Simulation summary

ferroelectric orthorhombic HfO2, interstitial zirconium (Zr_i) diffusion, path: the lowest for long-range travel along one line, charge +4 by r2SCAN (remark: depends on the cell's size; a rival form or path lies close; not checked against measurements) → activation energy for migration under hydrostatic strain, volume change -1.5% 2.764 eV, activation energy for migration under hydrostatic strain, volume change +1.5% 2.908 eV, diffusion barrier at -2% equibiaxial strain in the (001) plane 2.722 eV, hopping barrier at ε = -1% under uniaxial stress σ ∥ [100] 2.816 eV, hopping barrier at ε = +1% under uniaxial stress σ ∥ [100] 2.858 eV
H_i defect in amorphous In-Ga-Zn oxide, cation ratio In:Ga:Zn = 5:1:3, charge +1, as a hydroxyl whose O is bonded to In at 2.18 Å, In at 2.19 Å, In at 2.27 Å, with the next O 1.91 Å from H by r2SCAN (remark: a learned potential made the glass; this method's wavenumbers just missed their lab check) → O-H stretching mode frequency (harmonic) 3394 cm-1, O-H bond length 0.984 Å, QTAIM charge of H 0.60 e
underdense amorphous InGaZnO4 of density 5.24 g/cm³, Zn atom (bonded to 4 O at 1.91 to 2.04 Å), defect-free, quenched sample 7 by HSE06 on r2SCAN geometries (remark: such values missed their lab check; a learned potential made the glass) → ⁶⁷Zn NQCC (C_Q) 21.5 MHz
amorphous SiO2 with 4.1 OH per nm², reaction O-H* + CoCp2 → O-Co(C5H5)* + CpH (CoCp2 = bis(cyclopentadienyl)cobalt) at a full inhibitor layer of acetic acid (bound by AcOH + OH* → C2H3O2* + H2O; 3.4 per nm²), 1.45 nm² cell, gas at 10 Pa by transition-state theory on HSE06-D3(BJ)//r2SCAN+rVV10 (remark: not checked against measurements; an unconfirmed saddle; one patch of a glass that a learned potential made; the slab has a lower form; with estimated vibrations) → log10 of the net rate per site in s⁻¹ at 150 °C, ignoring competing reactions -16.2, log10 of the net rate per site in s⁻¹ at 250 °C, ignoring competing reactions -13.4, log10 of the net rate per site in s⁻¹ at 350 °C, ignoring competing reactions -11.4
the gas-phase dissociation GeCl3(NCO) → GeCl2(NCO) + Cl by B2GP-PLYP-D3(BJ)//ωB97X-D3(BJ) (remark: not checked against measurements) → BDE at 0 K 3.84 eV
bare (001) surface of C54-TiSi2, surface Ti atom (bonded to 8 Si, and to Cl of the adsorbate; level with the adsorbate-free surface's top heavy atom; one of 2 alike) beside intact adsorbed SiHCl3, coverage 0.64 per nm² by r2SCAN+rVV10 (remark: the thin slab distorts; the surface is metastable, as it has a lower form; at best metastable, as a reacted form is lower) → smallest bond length d(Ti–Si) 2.54 Å, largest bonded Ti–Si distance 2.84 Å, Ti(surface)-Cl(adsorbate) bond distance 2.77 Å
glassy Ga2O3, O atom (bonded to 4 Ga; 3.21 Å from the defect) at interstitial H (charge -1; as a hydroxyl; nearest metals Ga at 2.0 Å, Ga at 2.5 Å, Ga at 2.5 Å, Ga at 3.1 Å and Ga at 3.7 Å) by r2SCAN (remark: not checked against measurements; a learned potential made the glass; metals trap two of the electrons, and in HSE06 such forms are almost never as stable as charge +1; without the cell's charged background, about 0.2 eV higher per unit of positive charge; with the core hole its sign may differ) → initial-state chemical shift of the O 1s binding energy from its mean in the defect-free film 0.47 eV, initial-state O 1s core-level binding energy shift relative to the same atom in the defect-free structure 0.10 eV
amorphous In-Ga-Zn oxide (In:Ga:Zn = 4:1:1), In atom (neighbours O at 2.06, 2.14, 2.14, 2.25 and 2.27 Å; H at 1.95 Å; nearest metal In at 3.20 Å; 1.95 Å from the defect) at an O vacancy holding two H (charge 0; as two H on metals; the missing O was bonded to 3 In and 1 Zn; nearest metals In at 2.1 Å, In at 2.1 Å, In at 2.1 Å, In at 3.3 Å and In at 3.8 Å) by HSE06 ΔSCF on r2SCAN geometries (remark: not checked against measurements; a learned potential made the glass; includes a lasting rearrangement of the glass) → In 3d core-level shift (CLS) from the mean In binding energy in the pristine film -0.58 eV
SiGe (F-43m) with In replacing 3.7% of the Ge atoms (8.7×10²⁰ cm⁻³), ordered alloy, periodic array of neutral dopants, at the undoped r2SCAN lattice by r2SCAN (remark: the same calculation in HSE06 missed its lab check) → spin-orbit correction to the optical mass of the rigid-band host at equal hole concentration 8 %
Cu2O(100) with 5.6 bridging OH per nm² (a model of copper's native oxide), reaction OH* + aniline → NHPh* + H2O, 1.43 nm² cell, gas at 10 Pa by transition-state theory on r2SCAN+rVV10 (remark: this method missed its lab check on sticking probabilities) → log10 of the net rate per site in s⁻¹ at 150 °C, ignoring competing reactions 2.6, log10 of the net rate per site in s⁻¹ at 250 °C, ignoring competing reactions 1.9, log10 of the net rate per site in s⁻¹ at 350 °C, ignoring competing reactions 1.5, log10 of the net rate per site in s⁻¹ at 450 °C, ignoring competing reactions 1.2
SiF3CH3* on Si-terminated CoSi2(111) by rev-vdW-DF2 → zero-point energy change on adsorption (ΔZPE) 0.01 eV, net QTAIM charge on the adsorbate -0.06 e, work function change upon adsorption at one adsorbate per 1.12 nm² 0.06 eV, maximum harmonic vibrational wavenumber of the adsorbate 3036 cm-1
MoF6 on free-standing single-layer h-BN, coverage 0.74 per nm², intact by HSE06-D3//r2SCAN+rVV10 (remark: not checked against measurements) → adsorbate binding energy E_b (more negative = stronger binding) -0.29 eV
AlN(10-10) with coadsorbed OH and H, one on each first-layer Al and N atom, respectively, surface O atom (bonded to Al, and to Si of the adsorbate; level with the adsorbate-free surface's top heavy atom) beside the adsorbed product of the step O-H* + SiMe3(NMe2) → O-SiMe3* + HNMe2, coverage 1.08 per nm² by PBEsol ΔSCF on r2SCAN+rVV10 geometries (remark: its lab check passed, but had no case like this; the surface is metastable, as it has a lower form; the product may have lower forms) → E_B(O 1s) (adsorbate-free surface E_vac = 0, calibrated to one experimental line) 535.68 eV
the gas-phase reaction MoO2Br2 + B(OH)(OSiH3)2 → MoO2(OB(OSiH3)2)Br + HBr, second reactant: a molecular model of boron's hydroxyl; surface modeled: silica by ωB97M-V//ωB97X-D3(BJ) (remark: not checked against measurements; another of the model's groups binds in the highest saddle, which may lie too low) → singlet TS enthalpy relative to isolated reactants (T = 298 K) 52.2 kJ/mol
amorphous InZnO_x (In/Zn = 2/1), O atom (bonded to 2 In and 2 Zn; 3.36 Å from the defect) at an O vacancy holding one H (charge +1; as H on metal; the missing O was bonded to 3 In and 1 Zn; nearest metals Zn at 1.8 Å, In at 2.1 Å, In at 2.3 Å, In at 2.6 Å and In at 3.4 Å) by HSE06 on r2SCAN geometries (remark: such values missed their lab check; a learned potential made the glass) → NQCC C_Q for ¹⁷O 2.30 MHz
NiCl2(10-14), reaction Ni(CH3CN)* + 2 Cl* → Ni vacancy + NiCl2(CH3CN)(g) at a top Ni atom (originally bonded to 5 Cl), 1.44 nm² cell by rev-vdW-DF2//r2SCAN+rVV10 (remark: not checked against measurements) → energy cost of releasing the etch product from the surface into the gas phase 2.75 eV
isolated neutral Sr–Ta diatomic system, lowest electronic state found, classical scattering by the repulsive part of the potential, Sr striking Ta at rest, by laboratory energy by scalar-relativistic r2SCAN (remark: not checked against measurements) → elastic stopping cross section at 148 eV 330 eV Å², elastic stopping cross section at 445 eV 635 eV Å², elastic stopping cross section at 1484 eV 1190 eV Å², elastic stopping cross section at 4453 eV 1990 eV Å²
clean α-Al2O3(0001) surface, surface Al atom (bonded to 3 O, and to Se of the adsorbate; 0.6 Å above the adsorbate-free surface's top heavy atom) beside reacted H2Se (split into HSe (on Al) and H (on O)), coverage 0.73 per nm² by PBEsol ΔSCF on r2SCAN+rVV10 geometries (remark: its lab check passed, but had no case like this; other products may be lower) → aluminum 2p3/2 core-electron binding energy shift (ΔCEBE) from the same level in the substrate -0.21 eV
isolated neutral N–Ar diatomic system, lowest electronic state found, relative to the separate atoms by scalar-relativistic LDA (remark: not checked against measurements) → potential energy of interaction with the atoms 0.1 Å apart 9415.7 eV, potential energy of interaction with the atoms 0.125 Å apart 6618.3 eV, potential energy of interaction with the atoms 0.15 Å apart 4896.9 eV, potential energy of interaction with the atoms 0.2 Å apart 2929.7 eV, potential energy of interaction with the atoms 0.25 Å apart 1863.3 eV, potential energy of interaction with the atoms 0.3 Å apart 1236.4 eV
atomic H adsorbed on Ru(0001) precovered with 1.9 chd per nm², 1.59 nm² cell, chd: 1,3-cyclohexadiene by rev-vdW-DF2 (remark: this method missed its lab check on clean surfaces; the clean surface's cell may differ in width) → ΔΔE_ads vs. clean surface (positive = weaker binding) 0.04 eV
hydroxylated monoclinic ZrO2(-111), with 4.5 bridging OH per nm², reaction O-H* + Ru(EtCp)2 → O-Ru(EtCp)* + EtCpH (Ru(EtCp)2 = bis(ethylcyclopentadienyl)ruthenium) at a full inhibitor layer of acetic acid (bound by AcOH + OH* → C2H3O2* + H2O; 4.5 per nm²), less one molecule per cell,, 1.33 nm² cell by r2SCAN+rVV10 → Bader charge of the reacting O atom at the transition state -1.25 e, Bader charge of the reacting H atom at the transition state 0.39 e, Bader charge of the reacting Ru atom at the transition state 0.82 e, Bader charge of the reacting C atom at the transition state -0.23 e
C2/m β-Ga2O3 with 2.5% Zr substitution on the Ga sublattice (9.5×10²⁰ dopants/cm³), periodic array of neutral dopants, site beside 6 O, at the undoped r2SCAN lattice, no spin-orbit coupling by TASK on r2SCAN geometries (remark: not checked against measurements) → height of the Fermi level above the conduction band bottom in the undoped crystal with the same free-electron density and a uniform neutralising background 0.976 eV
amorphous InGaO_x (In/Ga = 2/1), O atom (bonded to 2 In and 2 Ga at 1.84 to 2.59 Å), defect-free, quenched sample 2 by HSE06 on r2SCAN geometries (remark: such values missed their lab check; a learned potential made the glass) → NQCC C_Q for ¹⁷O 4.14 MHz
Br⁻ + RhBr2⁺ ion-pair channel of gas-phase RhBr3 under electron impact by CCSD(T)//ωB97X-D3(BJ) (remark: not checked against measurements; a ground state's spin is unsure) → E_th (thermochemical, 0 K) 8.08 eV
a 4-layer stack of MoS2 in AbA BcB CaC AbA stacking, sites lettered from the bottom, anions in capitals by rev-vdW-DF2 with spin-orbit coupling (remark: not checked against measurements) → energy of the valence band top at the Gamma point measured from the vacuum level above -5.623 eV, contribution of layer 1 from the bottom to the valence band maximum 4 %, contribution of layer 2 from the bottom to the valence band maximum 26 %, contribution of layer 3 from the bottom to the valence band maximum 50 %, contribution of layer 4 from the bottom to the valence band maximum 20 %, vacuum-aligned CBM at fractional position 0.53 along Γ→K (top-side vacuum reference) -4.686 eV
SiMe2Cl2 adsorbed on Si(100)-(2×1), with one H on each dimer atom, coverage 0.85 per nm², intact by RPBE-D3//r2SCAN+rVV10 (remark: not checked against measurements) → adsorbate binding energy E_b (more negative = stronger binding) -0.30 eV
interstitial H in amorphous Ga-Zn oxide (Ga:Zn = 5:1), mean over 9 sites with 2 Ga around the site, Fermi level at the conduction band minimum, against ½H2 by HSE06 (remark: a learned potential made the glass; not checked against measurements) → defect formation energy for q = -1, with only the hydride counted at q = -1 0.59 eV
reaction MoCp2* → Mo(cyclo[CCHCHCHCH])(Cp)* + H* on Mo(110) by optB88-vdW//rev-vdW-DF2 (remark: this method puts whole depositions too far uphill) → reaction energy with each species adsorbed separately -0.65 eV
reaction Hf(N(CH3)2)2(NH2)* + H* → Hf(N(CH3)2)(NH2)* + HN(CH3)2* on Hf/N-terminated HfN(100) by harmonic transition-state theory on optB88-vdW//rev-vdW-DF2 (remark: the same calculation in rev-vdW-DF2 missed its lab check on barriers; the program warned about an electronic state; a lower minimum lies just before the saddle; only an estimate, as no saddle converged) → log10(k_f/s⁻¹) at 200 °C, per site at unit coverages -4.3, log10(k_f/s⁻¹) at 300 °C, per site at unit coverages -1.0, log10(k_f/s⁻¹) at 400 °C, per site at unit coverages 1.3
amorphous GaZnO_x (Ga/Zn = 1/1), Zn atom (bonded to 4 O; 3.71 Å from the defect) at an O vacancy holding one H (charge +1; as H on metal; the missing O was bonded to 2 Ga and 1 Zn; nearest metals Zn at 1.9 Å, Ga at 2.1 Å, Ga at 2.2 Å, Ga at 3.2 Å and Zn at 3.2 Å) by HSE06 on r2SCAN geometries (remark: such values missed their lab check; a learned potential made the glass) → ⁶⁷Zn NQCC (C_Q) 21.7 MHz
single Ta atom on freestanding pristine monolayer WSe2 in the 1H phase by RPBE on r2SCAN+rVV10 geometries (remark: the same calculation in r2SCAN+rVV10 missed its lab check; the highest hop lies on one face, not in the crossing) → E_TS − E_free atom for penetration through the sheet -0.83 eV
the gas-phase dissociation ScBr3 → ScBr2 + Br by PBE0-D3(BJ)//ωB97X-D3(BJ) (remark: not checked against measurements) → BDE at 0 K 4.47 eV